DFT results

## gaseous Ni(CNMe), name: (methyl isocyanide)nickel
binary-encounter-Bethe (BEB) theory on Hartree-Fock orbitals with an ωB97M-V threshold results
remark: not checked against measurements; its ionization threshold is unsure; Hartree-Fock's electronic state may differ from DFT's
total electron-impact ionization cross section Q_ion(50 eV): 8.03 Å²
total electron-impact ionization cross section Q_ion(70 eV): 8.84 Å²
total electron-impact ionization cross section Q_ion(100 eV): 9.03 Å²
total electron-impact ionization cross section Q_ion(200 eV): 7.92 Å²
total electron-impact ionization cross section Q_ion(500 eV): 5.18 Å²
total electron-impact ionization cross section Q_ion(1000 eV): 3.30 Å²

## amorphous InGaZnO₄, In atom (bonded to 4 O; to 5 O without the defect; 2.67 Å from the defect) at an O vacancy (charge +2; the missing O was bonded to 2 In and 2 Ga; nearest metals Ga at 2.2 Å, In at 2.3 Å, Ga at 2.3 Å, In at 2.7 Å and Zn at 3.0 Å)
LAK on r2SCAN geometries results
remark: such values missed their lab check, which had only other elements; a learned potential made the glass; includes a lasting rearrangement of the glass
C_Q(¹¹⁵In): 182 MHz

## electron attachment to an isolated MgCl(OH) molecule with dissociation into neutral MgCl and the OH⁻ anion
CCSD(T)//ωB97X-D3(BJ) results
remark: not checked against measurements
0 K thermochemical limit for the reaction: 2.94 eV

## a-SiO₂ in the dried state (surface concentration of free OH: 1.4/nm²) with Si sites that are strained and exposed, reaction MoCl5 → MoCl4* + Cl* at a full inhibitor layer of (dimethylamino)trimethylsilane (bound by SiMe3(NMe2) → SiC3H9* + C2H6N*; 0.7 per nm²), in-plane cell area 1.45 nm², pressure of the gas 10 Pa
transition-state theory on r2SCAN+rVV10 results
remark: not checked against measurements; one patch of a glass that a learned potential made; the product can fall back, so it assumes a further step that takes 1 s; the slab has a lower form; with estimated vibrations
base-10 logarithm of the per-site net rate in s⁻¹ at 250 °C, assuming no competing reactions: -2.9
base-10 logarithm of the per-site net rate in s⁻¹ at 400 °C, assuming no competing reactions: -4.4
base-10 logarithm of the per-site net rate in s⁻¹ at 550 °C, assuming no competing reactions: -6.0